Computed values

DFT (PBEsol) run on Mg2SSe3Zn2 (P3m1), uniaxial strain ε = +2% along [11-20] finished: lowest optical phonon at the zone centre (negative if imaginary) = 36.29 cm⁻¹, mean electronic relative permittivity = 5.780, long-wavelength refractive index (mean over directions) = 2.404
DFT (PBEsol) run on GaAl3PAs3 (Amm2), +1.5% biaxial strain in the (001) plane finished: lowest optical phonon at the zone centre (negative if imaginary) = 69.16 cm⁻¹, mean lattice thermal conductivity at 300 K = 34.70 W/(m K), mean lattice thermal conductivity at 300 K with a single isotope of each element = 35.16 W/(m K)